Within learned potential, on a structure that it relaxed and DFT didn't, CsNb2O4 (1 0 0) (space group Pmmn) (slab: large) is found to have an adsorption energy of CO predicted by a machine-learned interatomic potential on its own optimized structure, with no DFT optimization of -0.34 eV. Within r2SCAN+U, Sm2MnAlO6 (space group P2_1/c) (remark: 4f moments left out) is found to have a maximum on-site magnetic moment of 3.32 μ_B, a μ0M of 0.00 T and an energy gain of the FM state over the most stable alternative spin configuration of -2 meV per magnetic atom. Within DD-r2SCANH with spin-orbit coupling, La3InSe6 (space group Cmc2_1) is found to have a calculated E_gap of 2.8 eV. Within DFT-PBEsol, Ba4Bi3 (space group I-43d) is found to have a shear elastic modulus of 13 GPa and a Young's modulus E of 35 GPa. Within DFT-r2SCAN, Co2Pt3Ga (space group Immm) is found to have a density of 15.47 g/cm3, a cohesion energy of 5.21 eV atom⁻¹ and a density of states at the Fermi level of 0.419 per eV per atom. TlIn4Al5F30 (space group P-1) was studied in r2SCAN+rVV10, where its formation energy per atom equals -3.3 eV atom⁻¹. Within DFT-r2SCAN, Pd3Bi4 (space group C2/m) is found to have a V/N of 24 Å^3/atom. Within r2SCAN with independent particles and HSE06's gap, at long wavelengths, KCu3WS4 (space group P21) (gap: HSE06, wavelength: 589, thickness: 500) is found to have a long-wavelength refractive index (IPA) of 2.46 and a long-wavelength birefringence in the independent-particle approximation of 0.335. BeSnO3 (space group R-3c) was studied in DFT-r2SCAN, where its net spin moment equals 0.0 μB per atom. Within DFT-r2SCAN, Tm6GaSb2 (space group P-62m) is found to have a K0 of 69 GPa. AlTiSbO6 (space group Pnc2) was studied in DFT-HSE06, where its calculated direct gap Eg^dir equals 4.20 eV and its calculated band gap with SOC equals 4.04 eV. Ge2As2S6ClF (0 0 1) (space group P-1) was studied in HSE06, as a correction to r2SCAN+rVV10 (remark: the crystal distorts in a learned potential), where its HSE06 ionisation potential (IP) for the lowest-energy facet equals 6.63 eV and its electron affinity (EA) from the HSE06 hybrid functional equals 3.30 eV.